Calculated properties

When an N atom (bonded to 4 Ga at 1.86 to 1.99 Å; 3.1 Å from the defect's centre; 1.4 Å into the GaN from the interface at the Ga face (0001) of GaN) at an N vacancy (charge +3; 3.9 Å into the GaN from the interface at the Ga face (0001) of GaN) in a stack of GaN/SiO2 heterostructure formed on the polar surfaces of GaN is calculated with HSE06 hybrid DFT (remark: one small model of the interface; an unsure alignment), the intrinsic-atomic-orbital (IAO) charge of N (ground state) is -0.85 e.